At the DFT-PBEsol level, the Σ39 (111) twist grain boundary in diamond-cubic Si (remark: not checked against measurements) shows an E_GB of 0.517 J m⁻².